Simulation summary

Ca2ZrS4 (Cmmm), ion: Ca, by: vacancy, directions: 1 by r²SCAN (on a learned potential's structures, which DFT didn't relax again where its forces were small, with any size correction from that potential's own relaxations) → calcium vacancy migration energy 0.91 eV